First-principles data

We ran hybrid DFT (HSE06) on the Bi_Pb defect (site 1 of 4) in Pb7Se2Te5 (P-1) (1/14 substitution) and found that its calculated widest gap in the density of states around E_F is 0.849 eV and its calculated electronic gap between occupied and empty levels is 0.000 eV. When K4AuCuAs2 (C2/m) is calculated with DFT (PBEsol), the incompressibility is 24 GPa. When the (010) surface of Ti2N2O (Cmc21) (12.0 Å film) is calculated with DFT (r2SCAN), the surface energy is 1.5 J m⁻². We ran DFT (r2SCAN) on the Ga_W defect in WO3 (Pm-3m) (1/8 substitution) (remark: doubtful) and found that its total magnetic moment per cell is 3 Bohr magnetons and its largest on-site spin moment is 0.298 Bohr magnetons. When the Ta_Y defect in Y2IrPt3Al4 (P-4m2) (1/8 substitution) is calculated with DFT (PBEsol), the DOS within ~0.4 eV of E_F is 0.546 states/eV per atom. We ran hybrid DFT (HSE06) on the (010) surface of K2BaCd2Te4 (C2/m) (4.6 Å film) and found that its calculated VBM–CBM gap is 2.6 eV. When the (001) AgSn2Bi surface (Cmcm) (d_slab = 12.8 Å) is calculated with DFT (PBEsol), the surface energy is 0.6 J m⁻². We ran DFT (r2SCAN) on the neutral Va_Mo defect (next to 6 Se) in a sheet of NbMo2Se4Te2 (calculated in a cell of 27 atoms) and found that its DOS within ~0.4 eV of E_F is 0.474 states/eV per atom. We ran r2SCAN+rVV10 on a neutral Nb vacancy in Ba3MnNb2O9 (P-3m1) (30-atom cell, from the pure elements) and found that its E_form is 8.9 eV. We ran DFT (PBEsol) on the Co_Ni defect in HfRuNiZn (Pmmm) (1/8 substitution) and found that its DOS within ~0.4 eV of E_F is 0.306 states/eV per atom. We ran hybrid DFT (HSE06) on the (010) surface of MgVO3 (Cmcm) (15.2 Å film) and found that its ionisation energy is 6.7 eV. We ran hybrid DFT (HSE06) on SnGeO4 (C2/m) and found that its length of lattice vector a is 14.04 Å, its cell length b is 3.030 Å, its cell length c is 10.09 Å, its density ρ is 5.391 g/cm3, its average nearest-neighbor distance ⟨d_NN⟩ is 1.927 Å and its ∠(a, c) of the conventional cell is 132.9 deg. When Na3Sr3AsPSb (P-6) is calculated with TASK, the calculated VBM–CBM gap is 2.2 eV. We ran hybrid DFT (HSE06) on ScPtZn (P-62m) and found that its DOS within ~0.4 eV of E_F is 0.555 states/eV per atom, its Voigt–Reuss–Hill shear modulus is 23.45 GPa, its E_VRH is 66.13 GPa, its elastic stiffness constant C11 is 161.5 GPa, its elastic stiffness constant C12 is 113.5 GPa and its elastic stiffness constant C13 is 111.5 GPa. When MgTeO4 (P2/c) is calculated with PET-OMat-S+D3(BJ) (machine-learned potential), the average volume per atom is 11 Å³ per atom. We ran LAK on the (11-20) surface of InAlPSb (P3m1) (6.4 Å film) and found that its CBM depth below vacuum is 4.2 eV. We ran hybrid DFT (HSE06) on the neutral Cu_Pd defect in PtPdCu6 (P4/mmm) (calculated in a cell of 32 atoms) and found that its DOS within ~0.4 eV of E_F is 0.228 states/eV per atom. We ran r2SCAN+SOC on a neutral C vacancy (site 1 of 3) in Zr8C4O3 (C2/m) (30-atom cell, from the pure elements) (remark: doubtful: it includes the strain energy of another functional's geometry) and found that its E_form is 3.3 eV. We ran Stillinger-Weber (force field) on Cd4ZnSSe4 (R3m) and found that its incompressibility is 58 GPa. When the (110) ScAu2Al surface (Fm-3m) (d_slab = 6.9 Å) is calculated with hybrid DFT (HSE06), the work function φ is 4.1 eV. When the Te_Sb defect (site 4 of 4) in CdIn4Sb4S (Cm) (1/12 substitution) is calculated with TM, the calculated electronic gap between occupied and empty levels is 0.000 eV. We ran MACE-MPA-0 (machine-learned potential) on Ba3FeSn2O9 (P-3m1) and found that its average volume per atom is 14 Å³ per atom. When the (100) Ba2HgSb2 surface (Cmc2_1) (d_slab = 9.7 Å) is calculated with DFT (r2SCAN), the CBM depth below vacuum is 2.7 eV. When the (100) HgZn2S2Te surface (Imm2) (d_slab = 8.0 Å) is calculated with r2SCAN+SOC, the ionisation energy is 5.7 eV.